{"compound": "C(0001) (graphite)", "system": "one impact of a neutral 36 eV Ar atom, incident along the normal, on a line that passes 0.08 Å from C at the top and 1.36 Å from C at the top, slab at 0 K", "method": "r2SCAN molecular dynamics", "remark": "one trajectory, not a mean", "kinetic energy of the atoms that stay (at the run's end, after 176 fs) [eV]": 11.38, "gain in potential energy (at the run's end, after 176 fs) [eV]": 9.98, "energy carried off by the damping that stands for the surrounding solid (at the run's end, after 176 fs) [eV]": 5.38}
{"compound": "a-SiO₂ surface model carrying 1.4 free OH per square nanometre", "system": "one impact of a neutral 50 eV Ar atom, incident at 30° from the normal, on a line that passes 1.84 Å from O 1.0 Å below the top and 1.53 Å from O 2.8 Å below the top, slab at 0 K", "method": "r2SCAN molecular dynamics", "remark": "the slab is thin for this impact; one trajectory, not a mean; a learned potential made the glass", "kinetic energy of the atoms that stay (at the run's end, after 195 fs) [eV]": 7.44, "gain in potential energy (at the run's end, after 195 fs) [eV]": 6.24, "energy carried off by the damping that stands for the surrounding solid (at the run's end, after 195 fs) [eV]": 26.84}
{"compound": "adsorbate-free W(110)", "system": "one impact of a neutral 25 eV Ar atom, impact along the surface normal, target point offset 0.1 Å from the highest W, lateral distances 0.10 Å to top W and 1.48 Å to subsurface W (2.1 Å deep), substrate temperature 0 K", "method": "r2SCAN molecular dynamics", "remark": "one trajectory, not a mean", "kinetic energy of the atoms that stay (at the run's end, after 320 fs) [eV]": 4.87, "gain in potential energy (at the run's end, after 320 fs) [eV]": 5.38, "energy carried off by the damping that stands for the surrounding solid (at the run's end, after 320 fs) [eV]": 2.29}
{"compound": "Cl/Si(100)-(2×1) (two Cl per dimer, one on each atom)", "system": "one impact of a neutral 5 eV H atom, incident along the normal, on a line that passes 1.91 Å from Si 1.2 Å below the top and 0.14 Å from Si 2.5 Å below the top, slab at 0 K", "method": "r2SCAN molecular dynamics", "remark": "one trajectory, not a mean", "kinetic energy of the atoms that stay (at the run's end, after 101 fs) [eV]": 0.43, "gain in potential energy (at the run's end, after 101 fs) [eV]": 0.37, "energy carried off by the damping that stands for the surrounding solid (at the run's end, after 101 fs) [eV]": 0.01}
{"compound": "one-layer-thick 2D MoS₂", "system": "one impact of a neutral 5 eV H atom, incident along the normal, aimed at a point 0.1 Å from the highest Mo atom, on a line that passes 1.77 Å from S at the top and 1.80 Å from S at the top, slab at 0 K", "method": "r2SCAN molecular dynamics", "remark": "one trajectory, not a mean", "kinetic energy of the atoms that stay (at the run's end, after 86 fs) [eV]": 0.15, "gain in potential energy (at the run's end, after 86 fs) [eV]": 0.13, "energy carried off by the damping that stands for the surrounding solid (at the run's end, after 86 fs) [eV]": 0.00}
{"compound": "adsorbate-free monoclinic HfO₂(1̄11)", "system": "one impact of a neutral 25 eV Ar atom, incident along the normal, aimed at a point 0.1 Å from the highest Hf atom, on a line that passes 1.69 Å from O at the top and 0.10 Å from Hf 0.9 Å below the top, slab at 0 K", "method": "r2SCAN molecular dynamics", "remark": "one trajectory, not a mean", "kinetic energy of the atoms that stay (at the run's end, after 165 fs) [eV]": 4.84, "gain in potential energy (at the run's end, after 165 fs) [eV]": 8.68, "energy carried off by the damping that stands for the surrounding solid (at the run's end, after 165 fs) [eV]": 0.47}
{"compound": "adsorbate-free Pt(111)", "system": "one impact of a neutral 4 eV Xe atom, incident axis tilted 45° from the surface normal, two top-layer Pt atoms 1.08 and 1.87 Å off axis, slab T = 0 K", "method": "r2SCAN molecular dynamics", "remark": "one trajectory, not a mean", "kinetic energy of the atoms that stay (at the run's end, after 461 fs) [eV]": 0.44, "gain in potential energy (at the run's end, after 461 fs) [eV]": 0.71, "energy carried off by the damping that stands for the surrounding solid (at the run's end, after 461 fs) [eV]": 0.35}
{"compound": "Mo(110), with half a layer of O in threefold hollows (2×1)", "system": "one impact of a neutral 25 eV Ar atom, incident along the normal, aimed at a point 0.1 Å from the highest Mo atom, on a line that passes 1.77 Å from O 1.1 Å above the top and 1.78 Å from O 1.1 Å above the top, slab at 0 K", "method": "r2SCAN molecular dynamics", "remark": "one trajectory, not a mean", "kinetic energy of the atoms that stay (at the run's end, after 338 fs) [eV]": 4.52, "gain in potential energy (at the run's end, after 338 fs) [eV]": 8.39, "energy carried off by the damping that stands for the surrounding solid (at the run's end, after 338 fs) [eV]": 4.09}
{"compound": "rearranged form of amorphous Si3N4 with NH2 and NH", "system": "one impact of a neutral 25 eV Ar atom, incident along the normal, on a line that passes 1.12 Å from N 4.2 Å below the top and 0.41 Å from Si 5.2 Å below the top, slab at 0 K", "method": "r2SCAN molecular dynamics", "remark": "the total energy wasn't well conserved; one trajectory, not a mean; a learned potential made the glass", "kinetic energy of the atoms that stay (at the run's end, after 301 fs) [eV]": 4.57, "gain in potential energy (at the run's end, after 301 fs) [eV]": 5.32, "energy carried off by the damping that stands for the surrounding solid (at the run's end, after 301 fs) [eV]": 12.39}
{"compound": "adsorbate-free Cu(111)", "system": "one impact of a neutral 75 eV Ar atom, impact along the surface normal, target point offset 0.1 Å from the highest Cu, lateral distances 0.10 Å to top Cu and 1.36 Å to subsurface Cu (2.1 Å deep), substrate temperature 0 K", "method": "r2SCAN molecular dynamics", "remark": "the pseudopotentials make the closest collision's repulsion too high; one trajectory, not a mean", "kinetic energy of the atoms that stay (at the run's end, after 190 fs) [eV]": 15.97, "gain in potential energy (at the run's end, after 190 fs) [eV]": 22.57, "energy carried off by the damping that stands for the surrounding solid (at the run's end, after 190 fs) [eV]": 29.04}
{"compound": "adsorbate-free Ru(0001)", "system": "one impact of a neutral 5 eV H atom, impact along the surface normal, target point offset 0.1 Å from the highest Ru, lateral distances 0.10 Å to top Ru and 1.48 Å to subsurface Ru (2.0 Å deep), substrate temperature 0 K", "method": "r2SCAN molecular dynamics", "remark": "the error in the total energy is over a tenth of the energy lost; one trajectory, not a mean; leaves out the loss to the electrons, which may be larger", "kinetic energy of the atoms that stay (at the run's end, after 74 fs) [eV]": 0.09, "gain in potential energy (at the run's end, after 74 fs) [eV]": 0.09, "energy carried off by the damping that stands for the surrounding solid (at the run's end, after 74 fs) [eV]": 0.00}